formula	case	theory	remark	¹⁷O quadrupolar coupling constant C_Q [MHz]
InGaZnO₄ (amorphous, low density, 5.53 g/cm³)	O atom (bonded to 2 In, 1 Ga and 1 Zn; 3.16 Å from the defect) at an O vacancy holding two H (charge 0; as two H on metals; the missing O was bonded to 2 In and 2 Zn; nearest metals In at 2.0 Å, Zn at 2.2 Å, In at 2.3 Å, Zn at 2.5 Å and Zn at 3.5 Å)	LAK on r2SCAN geometries	such values missed their lab check; a learned potential made the glass	1.44